{"compound": "ZnIn₂Ga₂As₄Te", "space_group": "Cm", "method": "r2SCAN+rVV10", "shear modulus G [GPa]": 34, "tensile modulus [GPa]": 85}
{"compound": "strontium magnesium molybdate", "space_group": "I4/m", "method": "Meep, on r2SCAN+U with the gap of HSE06", "WGP ER (λ = 248 nm) [dB]": 30.1, "wire-grid polarizer transmittance at 248 nm [%]": 45}
{"compound": "W₃RuP₄", "space_group": "Pm", "method": "DFT (r2SCAN)", "shear modulus G [GPa]": 111, "tensile modulus [GPa]": 286}
{"compound": "BaSeF", "space_group": "C2/m", "method": "DFT (r2SCAN)", "transparency bandwidth above the lowest plasmon energy [eV]": 0.92, "hyperbolic bandwidth [eV]": 1.41, "C* value in CIELAB colour space": 11, "lightness index L*": 30, "a*": -1, "color coordinate b*": -10}
{"compound": "BaY₂ReIrH₁₂", "space_group": "R3m", "system": "(112̄0) face", "method": "DFT (r2SCAN)", "ionization energy [eV]": 3.2}
{"compound": "CaAl₂Si₂", "space_group": "P3̄m1", "method": "DFT (r2SCAN)", "E_form [eV per atom]": -0.4}
{"compound": "NiPtO₂", "space_group": "I4₁22", "method": "r2SCAN+U", "D_calc [g/cc]": 9.94}
{"compound": "gamma-iron oxyhydroxide", "space_group": "Cmc2₁", "system": "temperature: 300", "method": "r2SCAN+rVV10", "4ph scattering rate Γ_4ph normalised by the total rate for heat-carrying modes at 300 K (BTE with r2SCAN force constants) [%]": 7.4, "phonon mean free path at 50% cumulative lattice thermal conductivity at 300 K (BTE, r2SCAN) [nm]": 61.6}
{"compound": "CaBe₂Zn₉", "space_group": "I4₁/amd", "method": "DFT (r2SCAN)", "logarithmic average phonon frequency ω_log in r2SCAN [meV]": 19.6, "λep⟨(ħω)²⟩ with the r²SCAN functional [meV²]": 169}
{"compound": "La₄O₄Se₂S", "space_group": "Amm2", "method": "DFT (r2SCAN)", "E_form [eV per atom]": -3.1}
{"compound": "wulfenite (lead molybdate)", "space_group": "I4₁/a", "method": "DFT (r2SCAN)", "shear modulus G [GPa]": 26, "tensile modulus [GPa]": 70, "measured": "shear modulus 24.5 GPa (wulfenite, single crystal, 298 K, isotropic average), Young's modulus 66 GPa"}
{"compound": "Ti₂MoSi₂N₆", "space_group": "P6₃/mmc", "method": "DFT (r2SCAN)", "E_form [eV per atom]": -1.2}